Simulation summary

* AlAs (aluminum arsenide), pair made of a H interstitial defect and a H interstitial defect (H_i–H_i), charge 0, nearly D2d symmetry: PBEsol at r²SCAN's lattice H–H bond length at the defect (64-site supercell, single k-point) 0.792 angstrom